compound  space group  case  method  remark  substitution energy E_sub [eV]
Sc2AsS  R-3m  La substituting for Sc, 1 in 14  PET-MAD-S 1.6 (machine-learned potential)  -  0.10
Pd4Ag3Cu intermetallic  C2/m  cadmium incorporated on the palladium sublattice (Cd_Pd), 1 of 16 replaced  SevenNet-0 (machine-learned potential)  -  -0.49
TiHf2CN2  P-3m1  zirconium incorporated on the hafnium sublattice (Zr_Hf), 1 of 8 replaced  GGA-PBEsol  -  0.20
Ga4InBAs6  P-4m2  aluminum incorporated on the indium sublattice (Al_In), 1 of 4 replaced  GGA-PBEsol  -  -0.71
Pt2NiAl3 intermetallic  P-4m2  gallium incorporated on the platinum sublattice (Ga_Pt), 1 of 8 replaced  r2SCAN+rVV10  doubtful: it includes the strain energy of another functional's geometry  1.96
Hf4Nb2Al3C3  C2/c  Zn substituting for Al (site 2 of 2), 1 in 6  r2SCAN+SOC  doubtful: it includes the strain energy of another functional's geometry  0.58
cesium beryllium bromide (CsBeBr3)  R3m  selenium incorporated on the bromine sublattice (Se_Br), 1 of 27 replaced  SOGGA11  doubtful: it includes the strain energy of another functional's geometry  2.69
La3Ga intermetallic  P6_3/mmc  silicon incorporated on the gallium sublattice (Si_Ga), 1 of 6 replaced  HSE  doubtful: it includes the strain energy of another functional's geometry  -0.14
palladium thallium hydride (Pd3TlH)  Pm-3m  mercury incorporated on the thallium sublattice (Hg_Tl), 1 of 7 replaced  GGA-PBEsol  -  0.31
rubidium silver carbide (RbAgC2)  P4/mmm  cesium incorporated on the rubidium sublattice (Cs_Rb), 1 of 8 replaced  HSE  doubtful: it includes the strain energy of another functional's geometry  0.02
chalcopyrite zinc silicon arsenide  -  selenium incorporated on the zinc sublattice (Se_Zn), 1 of 10 replaced  mBEEF  doubtful: it includes the strain energy of another functional's geometry  2.79
Ba3Ga2Al3 intermetallic  P6_3/mmc  copper incorporated on the gallium sublattice (Cu_Ga), 1 of 8 replaced  r2SCAN+SOC  -  1.04
Pd2In3 intermetallic  P-3m1  cobalt incorporated on the palladium sublattice (Co_Pd), 1 of 12 replaced  HSE  -  2.48
zirconium ruthenium carbide (ZrRu3C)  Pm-3m  molybdenum incorporated on the zirconium sublattice (Mo_Zr), 1 of 8 replaced  HSE  -  3.66
strontium gallium silicide (SrGaSi)  P-6m2  zinc incorporated on the gallium sublattice (Zn_Ga), 1 of 8 replaced  GGA-PBEsol  -  -0.02
magnesium chromium oxide (MgCrO3)  R-3  scandium incorporated on the chromium sublattice (Sc_Cr), 1 of 8 replaced  r2SCAN+rVV10  doubtful: it includes the strain energy of another functional's geometry  -3.04
hexagonal perovskite Nb4Ba5O15  -  tin incorporated on the niobium sublattice (Sn_Nb) (6-fold site), 1 of 4 replaced  HSE  doubtful: it includes the strain energy of another functional's geometry  7.14
Ni2La2SbP  P-6m2  copper incorporated on the nickel sublattice (Cu_Ni) (next to 3 Sb), 1 of 8 replaced  PET-OMat-S (machine-learned potential)  -  0.22
SrGa3Al4 intermetallic  P4/mmm  germanium incorporated on the aluminum sublattice (Ge_Al), 1 of 16 replaced  r2SCAN-L  doubtful: it includes the strain energy of another functional's geometry  0.47
GaSBr  Pmn2_1  lead incorporated on the gallium sublattice (Pb_Ga), 1 of 8 replaced  r²SCAN  doubtful: it includes the strain energy of another functional's geometry  1.80
indium gallium oxide (In3GaO6)  R-3  silicon incorporated on the gallium sublattice (Si_Ga) (site 1 of 2), 1 of 4 replaced  LDA  doubtful: it includes the strain energy of another functional's geometry  -1.96
CaLaAuZn intermetallic  F-43m  nickel incorporated on the gold sublattice (Ni_Au), 1 of 8 replaced  MACE-MPA-0 (machine-learned potential)  -  1.49
Sc2SbSe  P-6m2  arsenic incorporated on the antimony sublattice (As_Sb), 1 of 12 replaced  r²SCAN  -  -0.94
GdIrIn  P31m  Mn substituting for Ir (next to 6 Gd and 3 In), 1 in 9  r²SCAN  -  1.86